Computed values

* PNO (P32): WC calculated band gap Eg 5.53 eV
* trigonal Al2In2PAs3 (P3m1): rev-vdW-DF2 calculated band gap Eg 0.56 eV
* orthorhombic V3B4 (Immm), same cell size and shape as Mo3B4: HSE06 hybrid DFT calculated band gap Eg 0.00 eV
* orthorhombic Ta3TiSi2 (Fmm2): HSE06 hybrid DFT calculated band gap Eg 0.00 eV